Computed values

Q: What does SevenNet-0+D3(BJ) (machine-learned potential) give for tetragonal Pb₂HfTiO₆ (P4/mmm) (remark: without LO-TO splitting)?
A: The top optical phonon is 738 cm⁻¹.

Q: What does DFT-PBEsol give for trigonal Ga₂AlSb₃ (P3m1) (ε_biax = +2% in the (101̄0) plane) (remark: without LO-TO splitting)?
A: The top optical phonon is 310 cm⁻¹.

Q: What does DFT-PBE give for chalcopyrite LiInTe2 (I-42d) (+4.5% biaxial strain in the (001) plane, other dimensions held) (remark: without LO-TO splitting)?
A: The top optical phonon is 247 cm⁻¹.

Q: What does DFT-PBE give for trigonal AlBNP (P3m1) (ε_biax = -1% in the (0001) plane) (remark: without LO-TO splitting)?
A: The top optical phonon is 835 cm⁻¹.